ZnAlInO₄ (zinc aluminum indium oxide) (space group Imma, No. 74) | vdW-DF | conduction-band effective mass 0.24 m0
SnCd₃Te₄ (tin cadmium telluride) (space group I-42m, No. 121) | GGA-PBEsol | conduction-band effective mass 0.24 m0
Pb₃SrTa₂O₉ (lead strontium tantalum oxide) (space group P6₃/m, No. 176) | r²SCAN+rVV10 | conduction-band effective mass 2.84 m0
RbSrH₂F (space group P4/mmm, No. 123) | r²SCAN+D3(BJ) | conduction-band effective mass 0.49 m0
In₂Te₅(I) | BEEF-vdW | conduction-band effective mass 0.24 m0
SnGe₂O₆ (space group P-31m, No. 162) | LDA (VWN) | conduction-band effective mass 0.20 m0
Na₂CaSiSe₄ (space group I-42m, No. 121) | GGA-PBEsol (remark: doubtful) | conduction-band effective mass 0.47 m0
Na₅PS (space group P4/mmm, No. 123) | PBEsol+D3(BJ) | conduction-band effective mass 0.16 m0
CsRbAuBi (space group Ama2) | r²SCAN | conduction-band effective mass 0.23 m0
CsKSe (cesium potassium selenide) (space group P4₂/mmc, No. 131) | mBEEF | conduction-band effective mass 0.38 m0
NaCuC₂ (sodium copper carbide) (space group P4/mmm, No. 123) | GGA-PBEsol | conduction-band effective mass 0.34 m0
Cs₂TaOCl₅ (space group I4mm, No. 107) | r²SCAN (remark: doubtful) | conduction-band effective mass 1.75 m0
K₂PtSe₂ (potassium platinum selenide) (space group Cmc2₁, No. 36) | DFT-LDA | conduction-band effective mass 0.58 m0
NaPbCl3 (space group Pm) | mBJ (remark: doubtful) | conduction-band effective mass 1.10 m0
RbKLiAs (space group P21/m) | rev-vdW-DF2 | conduction-band effective mass 0.14 m0
LiBSiS₄ (space group I-4, No. 82) | HLE16 | conduction-band effective mass 0.84 m0
GaBrI₂ (space group Cm, No. 8) | rVV10 | conduction-band effective mass 0.43 m0
YTlSe₂ (yttrium thallium selenide) (space group P6₃/mmc, No. 194) | WC | conduction-band effective mass 0.39 m0
ZnCd4Se5 (space group I-4) | GGA-PBEsol | conduction-band effective mass 0.06 m0
Cd₂MgBeS₂Se₂ (space group Pm, No. 6) | r²SCAN+D3(BJ) | conduction-band effective mass 0.21 m0
NaHg2GaTe4 (space group I-42m) | r²SCAN | conduction-band effective mass 0.06 m0
MgCd₃SeS₃ (space group Amm2, No. 38) | DFT-LDA | conduction-band effective mass 0.13 m0
AgGa2BiTe2 (space group I-4m2) | rMGGAC | conduction-band effective mass 0.08 m0
Cs₂ZrCl₆ (cesium zirconium chloride) (space group P-3m1, No. 164) | HSE12+SOC (remark: doubtful) | conduction-band effective mass 2.54 m0